First-principles data

When NaLiTiN2 [C2/m] is calculated with r2SCAN+SOC, the r2SCAN gap with the coupling is 2.28 eV.
When C18H10S2 [P2_1/c] is calculated with r2SCAN+SOC, the r2SCAN gap with the coupling is 2.38 eV.
We ran r2SCAN+SOC on Rb2BaZn2S4 [C2/m] and found that its r2SCAN gap with the coupling is 2.47 eV.
When C34H30N4O12 [P-1] is calculated with r2SCAN+SOC, the r2SCAN gap with the coupling is 1.84 eV.
When C16H18 [P2_1/c] is calculated with r2SCAN+SOC, the r2SCAN gap with the coupling is 4.36 eV.
We ran r2SCAN+SOC on CaLa2SnO6 [R-3] and found that its r2SCAN gap with the coupling is 4.81 eV.
We ran r2SCAN+SOC on CsNa2BSeS2 [Pmmn] and found that its r2SCAN gap with the coupling is 2.59 eV.
When TlNb2PS10 [Pc] is calculated with r2SCAN+SOC, the r2SCAN gap with the coupling is 1.40 eV.